First-principles data

[SevenNet-0 (machine-learned potential)] monoclinic Nb2TiSrO8 (C2/m) (remark: without LO-TO splitting): top zone-centre optical mode = 894 cm-1
[DFT-PBEsol] tetragonal ordered KI0.25Cl0.25Br0.5 (I-4) (remark: doubtful): harmonic mean of the directional hole effective masses = 8.156 m₀
[DFT-r2SCAN] monoclinic Al2InPAs2 (Cm): unit cell dimension a = 13.47 angstrom, length of lattice vector b = 4.053 angstrom, length of lattice vector c = 5.751 angstrom, density ρ = 4.084 g/cm³, average nearest-neighbour interatomic distance = 2.438 angstrom, conventional unit cell angle β = 115.1 degrees
[DFT-r2SCAN] tetragonal Al6Pt4RhNi (I4/mmm): electronic density of states near the Fermi level (within about 0.4 eV) = 0.350 states/eV per atom
[M06-SX] NiGaSn (F-43m): calculated energy gap = 0.0 eV
[DFT-PBEsol] orthorhombic AgNaLa2Ba2S6 (Amm2): me* = 0.73 m₀
[DFT-PBEsol] tetragonal CdPt (P4/nmm) (remark: doubtful): mean carrier speed at the Fermi energy = 6.910 10⁵ m/s
[DFT-r2SCAN] Y3PS2 (P-3m1): ρ × λ parallel to the c axis = 14.33 10⁻¹⁶ Ω m²
[PBEsol+DMFT] MnGa (P213): largest persistent d-electron local moment in the paramagnet = 2.911 μ_B, maximum short-time (τ = 0) d-shell moment = 3.229 μ_B
[r²SCAN+D3(BJ)] tetragonal TaHfScO6 (P42nm): direction-averaged optical dielectric constant = 4.676, mean long-wavelength refractive index = 2.162, Δn (ne − no) = 0.119
[DFT-HSE06] Sn6Si5Ge (Cm): G_Hill = 42.40 GPa, VRH Young's modulus = 104.1 GPa, Γ-point frequency of the computational cell's topmost phonon branch = 468.0 cm-1, mixing energy relative to SnGe and SnSi in the Imm2 structure = 6.217 meV atom⁻¹, Poisson's ratio from the Hill-averaged bulk and shear moduli = 0.228, theoretical Vickers hardness (Hv, empirical model) = 6.402 GPa
[DFT-HSE06] Cu2AlInSeSTe2 (P1): harmonic mean of the directional hole effective masses = 0.304 m₀, mixing energy relative to Cu2Al2SeSTe2 and Cu2In2SeSTe2 in the C2 structure = 1.808 meV atom⁻¹
[PBEsol+DMFT] rhombohedral TiHf2Te6 (R-3): largest persistent d-electron local moment in the paramagnet = 0.148 μ_B, maximum short-time (τ = 0) d-shell moment = 1.521 μ_B, QP mass enhancement = 1.095
[DFT-r2SCAN] RbNaMgO2 (C2/c), at 5 GPa: unit cell dimension a = 6.570 angstrom, length of lattice vector b = 9.834 angstrom, length of lattice vector c = 5.388 angstrom, density ρ = 3.724 g/cm³, average nearest-neighbour interatomic distance = 2.184 angstrom, shortest Mg–X distance (X in the first shell) = 1.947 angstrom
[DFT (LDA)] tetragonal NiTiSi (P4/nmm): electronic density of states near the Fermi level (within about 0.2 eV) = 0.529 states/eV per atom
[r²SCAN+rVV10] orthorhombic NiSbSe (Pmn21): electronic density of states near the Fermi level (within about 0.2 eV) = 0.565 states/eV per atom